DFT results

HSE06 on r²SCAN geometries run on a-InGaZnO (In:Ga:Zn = 5:1:6), O atom (neighbours Zn at 2.11 Å (which has 4 O), In at 2.14 Å (5 O), In at 2.15 Å (4 O), In at 2.17 Å (6 O); 2.61 Å from the defect) at an O vacancy (charge +1; the missing O was bonded to 1 In and 3 Zn; nearest metals Zn at 1.8 Å, In at 2.0 Å, Zn at 2.5 Å, Zn at 2.8 Å and Zn at 3.7 Å) (remark: a learned potential made the glass; it may ionize in a larger cell; this form is never the stable one in HSE06) finished: s-like net spin within the atom's PAW radius = 0.009 electrons, on-site p spin magnetisation within the PAW radius = 0.063 electrons
DFT (r2SCAN) run on nickel at the coincidence-lattice interface of copper (111) with the nitrogen-terminated (111) face of TiN, solute replacing the most compressed Cu atom, one per 0.66 nm², 4:3 surface-cell coincidence, 30° rotation, strain on TiN -2.4% and -2.4% (remark: not checked against measurements; an idealized interface, with no sites tried inside the TiN) finished: E_seg vs. substitutional solute in bulk Cu (E_seg < 0: segregation favored) = -0.03 eV